DFT results

Within r2SCAN, MnPd$_{8}$ (I4/mmm, #139) ((001)-layered antiferromagnetic order) is found to have a density of states within about 0.4 eV of the Fermi energy of 1.133 states/eV per atom and a maximum atom-resolved spin moment of 4.284 μ_B. Within HSE06, Ba2Fe2O5 (P4/mmm) (remark: not the ground state; doubtful: it includes the strain energy of another functional's geometry) is found to have a heat of formation of -2.16 eV per atom. Within HISS+SOC, NiPtSi$_{2}$ (Pmn2$_{1}$, #31) is found to have a volume per atom of 13.2 A^3/atom. TaCr$_{6}$Ge$_{6}$ (P6/mmm, #191) was studied in PBEsol+DMFT, where its largest screened d-shell local moment in the paramagnetic phase equals 0.436 μ_B, its max. instantaneous d moment equals 1.972 μ_B and its mass enhancement factor equals 1.397. C$_{10}$H$_{8}$Br$_{2}$Cl$_{2}$Sb$_{2}$Pt (P-1, #2) was studied in rVV10, where its heat of formation equals -0.01 eV per atom. YWO4 (Cmmm) (+1.5% biaxial strain in the (010) plane) was studied in LDA, where its volume per atom equals 12.9 A^3/atom. Within HSE06, Zr5CrN6 (C2/m) (remark: not the ground state) is found to have a magnetization M of 0.24 μ_B/atom. HfTaNb$_{2}$S$_{8}$ (C2/m, #12) was studied in HSE06+D3(BJ), where its density of states within about 0.4 eV of the Fermi energy equals 0.276 states/eV per atom. IrNi$_{5}$ (P-62m, #189) was studied in AM05+SOC, where its magnetization M equals 0.59 μ_B/atom. InAl$_{5}$P$_{2}$As$_{4}$ (P3m1, #156) (under biaxial strain of -1.5% in the (0001) plane) was studied in GFN1-xTB (tight binding), where its volume per atom equals 21.9 A^3/atom. Within rev-vdW-DF2, WMo$_{2}$Se$_{2}$Te$_{4}$ (P-6m2, #187) is found to have a volume per atom of 24.5 A^3/atom. Within r2SCAN, Sc$_{3}$As$_{2}$Se (C2/c, #15) is found to have a calculated density of 4.901 g/cm^3, an average distance from each atom to its closest neighbor of 2.706 Å, a cell parameter a of 6.719 Å, a unit-cell parameter b of 11.61 Å, a cell length c of 6.705 Å and a β angle of the conventional unit cell of 109.5 deg.